Calculated properties

r²SCAN+rVV10 predicts that a substrate-free ZrO$_{2}$ film 3 cation layers thick, cut parallel to the (101) plane of the tetragonal P42/nmc crystal (indexed on a 3.6 × 3.6 × 5.2 Å cell, with 4 × (O replaced by 2 F) on each face per 45 Å² cell) (remark: the same calculation in HSE06 missed its lab check; it may have no barrier to the lower form; only metastable; the k-mesh can miss a band edge) has a mean bulk-based ionization potential (IP) of the top and bottom surfaces of 10.29 eV.

one-shot HSE06 on r²SCAN+rVV10 orbitals and geometries predicts that a slab model of the orthorhombic Pca21 HfO$_{2}$ (101) surface (free-standing, 8 cation layers) (polar axis c, at -3% biaxial strain, with 1 × (OH⁻ added on the positive face and H⁺ added on the negative face) per 34 Å² cell) (remark: not checked against measurements; sensitive to the arrangement of H; the k-mesh can miss a band edge) has an ionisation potential at the positive polar surface of 6.88 eV, an ionization potential (IP) of the negative polar face of 6.80 eV, an EA of the positively polarized surface of 1.42 eV, an E$_{vac}$ − E$_{CBM}$ at the negative polar face of 1.33 eV and a calculated electronic band gap (counting any surface states) of 5.47 eV.

r²SCAN+rVV10 predicts that a slab model of the orthorhombic Pca21 Hf$_{0.5}$Zr$_{0.5}$O$_{2}$ (011) surface (free-standing, 8 cation layers) (polar axis c, Hf and Zr in alternate planes, with 1 NH3 taken up on each face per 37 Å² cell) (remark: not checked against measurements; it may have no barrier to the lower form; sensitive to the arrangement of H; only metastable; the k-mesh can miss a band edge) has an ionisation potential at the positive polar surface of 3.70 eV, an ionization potential (IP) of the negative polar face of 5.78 eV, an EA of the positively polarized surface of 1.71 eV, an E$_{vac}$ − E$_{CBM}$ at the negative polar face of 3.79 eV and a calculated electronic band gap (counting any surface states) of 1.99 eV.